{"compound": "hexagonal gallium nitride", "system": "vacancy-F pair (V_Ga–F_N), charge 0, spin 1/2, about C1 symmetry, nucleus: Ga with 4 N at 1.92 to 1.96 Å, 1.92 Å from the atom with the most spin", "method": "HSE06", "⁶⁹Ga quadrupole coupling constant [MHz]": 14.1, "electric field gradient asymmetry parameter": 0.20, "Voronoi spin population of the atom [electrons]": -0.005, "integrated s spin density inside the atomic PAW sphere [electrons]": -0.006, "local p-channel spin population (PAW-sphere projection) [electrons]": -0.012, "N_d↑ − N_d↓ in the atom's PAW sphere [electrons]": 0.009}